LaY2LuO6 (P3m1) / MACE-MPA-0 (machine-learned potential) / V/N: 14.2 Å3/atom